First-principles data

| Crystal | Case | Method | Remark | Emission width at 0 K (hole capture at charge -1) [eV] |
|---|---|---|---|---|
| monoclinic ZrO₂ | Rh_Zr, M_tot = 1 μ_B at q = 0, M_tot = 0 μ_B at q = -1 | DD-r2SCAN | the host also self-traps holes; such values missed their lab check | 0.50 |